Simulation summary

Ca2MgNi4Ge3 (P-4m2) | r2SCAN meta-GGA | mean Bader charge (Ca): 1.39 e | mean Bader charge (Mg): 1.49 e | mean Bader charge (Ni): -0.66 e | mean Bader charge (Ge): -0.55 e